pristine (-111) facet of m-HfO2, Cl atom (bonded to Mo, and to Hf of the surface; Cl-Mo 2.60 Å, Cl-surface Hf 2.65 Å) of intact adsorbed MoOCl4, at a coverage of 0.76/nm² / HSE06 ΔSCF on r²SCAN+rVV10 geometries (remark: not checked against measurements) / Cl 2p3/2 XPS chemical shift referenced to the Cl atom bonded to Mo in the free MoOCl4 molecule -2.03 eV